DFT results

Crystal & Space group & System & Method & Remark & Magnetic moment per atom [Bohr magnetons per atom] & experimental value \\
\hline
D03 triiron aluminide & - & - & HSE06 & doubtful: the cells may be in different spin or electronic states, so their differences needn't come from the stated change & 2.03 & saturation moment per atom = 1.3 μB \\
vanadium(IV) selenide & R3m, no. 160 & - & optB88-vdW & - & 0.25 & - \\
MnZnMo2O8 & P-1 & 2 + 2 superlattice & r²SCAN & - & 0.42 & - \\
WFePt2 & P4/mmm & - & LDA & - & 0.79 & - \\
NiPtFe4 & P6/mmm, no. 191 & - & r²SCAN & - & 2.03 & - \\
TiMnCoGa & F-43m & - & mBEEF & doubtful & 0.87 & - \\
neptunyl difluoride & - & nanosheet, parallel bilayer, O-on-O stacking & PBEsol+U+SOC & - & 0.19 & - \\
MnMoVGe & F-43m, no. 216 & - & TM & not the ground state; doubtful & 0.48 & - \\
CuSrBaO3 & Pmmn, no. 59 & SL with (m, n) = (2, 2) & r²SCAN & doubtful & 0.04 & - \\
Gd2SbO2 & I4/mmm, no. 139 & - & r²SCAN & - & 2.80 & - \\
Pt6CoFe & R-3m, no. 166 & SL with (m, n) = (2, 2) & PBEsol & - & 0.84 & - \\
FeRh3 & P63/mmc, no. 194 & - & TM & - & 0.87 & - \\
In2Cu2Au2NiCo & Pmmm, no. 47 & SL with (m, n) = (2, 2) & r²SCAN & not the ground state & 0.23 & - \\
VHfSe4 & P-3m1, no. 164 & SL with (m, n) = (1, 1) & r²SCAN+D3(BJ) & - & 0.18 & - \\
MnPd2Pt2Ni3 & I4mm & 1 + 1 superlattice & vdW-DF2 & - & 0.76 & - \\
C15 ZrMn2 & Fd-3m & - & rSCAN & - & 0.80 & - \\